rev-vdW-DF2 predicts that HfPt2Te6 (R-3, No. 148) (remark: without LO-TO splitting) has a top optical phonon of 172 cm-1.
DFT-PBEsol gives ScGaAlN3 (Imm2, No. 44) (-0.75% [010] uniaxial strain) (remark: without LO-TO splitting) a top optical phonon of 630 cm-1.